Q: What does HSE06 give for the S_Si-Ge_Si complex in diamond cubic silicon (net spin 1 μB at charge +1 and 0 μB at charge 0) (remark: such values missed their lab check)?
A: The emission width at 0 K (electron capture at charge +1) is 0.06 eV and the emission width at 0 K (hole capture at charge 0) is 0.06 eV.

Q: What does r²SCAN give for Ti on Hf's site next to a vacancy of O in monoclinic HfO2 (P21/c) (on the O site with 3 Hf neighbours at a mean 2.08 Å, net spin 0 μB at charge +2 and 1 μB at charge +1) (remark: such values missed their lab check)?
A: The emission width at 0 K (electron capture at charge +2) is 0.51 eV.

Task: estimate the HSE06 result for the point defect Ag_Hf in HZO (Pc) (net spin 1 μB at charge -2 and 0 μB at charge -3) (remark: the host also self-traps holes; such values missed their lab check).
Answer: emission width at 0 K (hole capture at charge -3) 0.52 eV

Task: estimate the r²SCAN result for Bi on Ga's site in beta-Ga2O3 (C2/m) (on the Ga site with 6 O neighbours at a mean 2.00 Å, net spin 0 μB at charge +2 and 1 μB at charge +1) (remark: such values missed their lab check).
Answer: emission width at 0 K (electron capture at charge +2) 0.55 eV

Q: What does DD-r2SCAN give for the V_C-B_C complex in diamond (carbon) (net spin 2 μB at charge -1 and 1 μB at charge -2) (remark: the pair isn't bound at some charges; such values missed their lab check)?
A: The emission width at 0 K (electron capture at charge -1) is 0.24 eV and the emission width at 0 K (hole capture at charge -2) is 0.27 eV.

Q: What does DD-r2SCAN give for Sn on In's site next to a vacancy of O in bixbyite In2O3 (Ia-3) (on the In site with 6 O neighbours at a mean 2.19 Å, net spin 0 μB at charge +3 and 1 μB at charge +2) (remark: one charge is never the lowest (negative U); the pair isn't bound at some charges; the host also self-traps holes; such values missed their lab check)?
A: The emission width at 0 K (hole capture at charge +2) is 0.43 eV.

Task: estimate the HISS result for the V_Ga-Be_Ga complex in cubic gallium(III) arsenide (net spin 2 μB at charge -2 and 1 μB at charge -3) (remark: the pair isn't bound at some charges; such values missed their lab check).
Answer: emission width at 0 K (electron capture at charge -2) 0.17 eV and emission width at 0 K (hole capture at charge -3) 0.09 eV

Task: estimate the HSE06 result for the point defect C_O in wurtzite zinc(II) oxide (net spin 1 μB at charge +3 and 0 μB at charge +2, in a metastable form at charge +3) (remark: one charge is never the lowest (negative U); such values missed their lab check).
Answer: emission width at 0 K (electron capture at charge +3) 0.35 eV

Task: estimate the DD-r2SCAN result for the O_i-H_i complex in 4H-silicon carbide (net spin 1 μB at charge 0 and 0 μB at charge -1, in a metastable form at charge 0) (remark: one charge is never the lowest (negative U); such values missed their lab check).
Answer: emission width at 0 K (electron capture at charge 0) 0.64 eV

Q: What does HSE06 give for the point defect Os_Mg in periclase (magnesia) (net spin 1 μB at charge +1 and 0 μB at charge 0) (remark: such values missed their lab check)?
A: The emission width at 0 K (electron capture at charge +1) is 0.74 eV.

Task: estimate the HSE06 result for the point defect Ag_Zn in sphalerite zinc(II) selenide (net spin 1 μB at charge 0 and 0 μB at charge -1) (remark: such values missed their lab check).
Answer: emission width at 0 K (electron capture at charge 0) 0.14 eV and emission width at 0 K (hole capture at charge -1) 0.12 eV

Q: What does HSE06 give for a vacancy of O in rutile TiO2 (P42/mnm) (net spin 0 μB at charge +2 and 1 μB at charge +1) (remark: depends on the cell's size; the host also self-traps holes; such values missed their lab check)?
A: The emission width at 0 K (hole capture at charge +1) is 0.52 eV.

Task: estimate the HSE06 result for C on O's site next to a vacancy of O in alpha-quartz SiO2 (P3221) (net spin 0 μB at charge +2 and 1 μB at charge +1) (remark: an unsure charge correction; such values missed their lab check).
Answer: emission width at 0 K (electron capture at charge +2) 0.67 eV

Task: estimate the DD-r2SCAN result for Mg on Zn's site next to Zn on Ga's site in InGaZnO4 (P2/m) (with its cations ordered, net spin 1 μB at charge 0 and 0 μB at charge -1) (remark: such values missed their lab check).
Answer: emission width at 0 K (electron capture at charge 0) 0.52 eV

Q: What does DD-r2SCAN give for the point defect H_i in zinc-blende boron nitride (net spin 0 μB at charge +1 and 1 μB at charge 0) (remark: such values missed their lab check)?
A: The emission width at 0 K (electron capture at charge +1) is 0.69 eV and the emission width at 0 K (hole capture at charge 0) is 0.63 eV.

Task: estimate the DD-r2SCAN result for a vacancy of Ge next to a vacancy of Ge in diamond-cubic Ge (Fd-3m) (net spin 1 μB at charge -1 and 2 μB at charge -2) (remark: the spin is unsure; a lower electronic state was found; less sure for a partly filled level; depends on the cell's size; such values missed their lab check).
Answer: emission width at 0 K (electron capture at charge -1) 0.03 eV and emission width at 0 K (hole capture at charge -2) 0.03 eV

Q: What does DD-r2SCAN give for Fe on Ga's site next to a vacancy of N in wurtzite GaN (P63mc) (net spin 5 μB at charge +1 and 4 μB at charge 0) (remark: such values missed their lab check)?
A: The emission width at 0 K (electron capture at charge +1) is 0.37 eV and the emission width at 0 K (hole capture at charge 0) is 0.38 eV.

Q: What does HSE06 give for Sb on La's site in hexagonal La2O3 (P-3m1) (net spin 1 μB at charge -1 and 0 μB at charge -2, in a metastable form at charge -1) (remark: one charge is never the lowest (negative U); such values missed their lab check)?
A: The emission width at 0 K (electron capture at charge -1) is 0.45 eV.

Q: What does HSE06 give for the point defect Pd_Ga in CuAu-type InGaAs2 (net spin 0 μB at charge +1 and 1 μB at charge 0) (remark: such values missed their lab check)?
A: The emission width at 0 K (electron capture at charge +1) is 0.08 eV.

Task: estimate the r²SCAN result for the point defect Si_Y in C-type yttrium(III) oxide (on the Y site with 6 O neighbours at a mean 2.28 Å, net spin 0 μB at charge -1 and 1 μB at charge -2, in a metastable form at charge -2) (remark: it has rearranged away from the named sites; one charge would lose its carrier to a band; the host also self-traps holes; such values missed their lab check).
Answer: emission width at 0 K (hole capture at charge -2) 0.53 eV

Task: estimate the HISS result for the point defect Ir_Ga in zinc-blende gallium(III) phosphide (F-43m) (net spin 1 μB at charge +1 and 0 μB at charge 0) (remark: the spin is unsure; a lower electronic state was found; such values missed their lab check).
Answer: emission width at 0 K (electron capture at charge +1) 0.11 eV and emission width at 0 K (hole capture at charge 0) 0.16 eV

Task: estimate the HISS result for C on O's site in monoclinic ZrO2 (P21/c) (on the O site with 4 Zr neighbours at a mean 2.21 Å, net spin 1 μB at charge -1 and 0 μB at charge -2) (remark: one charge is never the lowest (negative U); such values missed their lab check).
Answer: emission width at 0 K (electron capture at charge -1) 0.54 eV

Task: estimate the HSE06 result for the V_Al-C_N complex in wurtzite aluminum nitride (net spin 0 μB at charge 0 and 1 μB at charge -1, in a metastable form at charge 0) (remark: one charge is never the lowest (negative U); the same atoms are lower as another defect; a lower electronic state was found; such values missed their lab check).
Answer: emission width at 0 K (electron capture at charge 0) 0.41 eV

Task: estimate the DD-r2SCAN result for the point defect W_i in sapphire (aluminium oxide) (net spin 0 μB at charge +4 and 1 μB at charge +3) (remark: the same atoms are lower as another defect; a lower electronic state was found; one charge is never the lowest (negative U); the spin is unsure; it has rearranged away from the named sites; such values missed their lab check).
Answer: emission width at 0 K (electron capture at charge +4) 0.61 eV and emission width at 0 K (hole capture at charge +3) 0.64 eV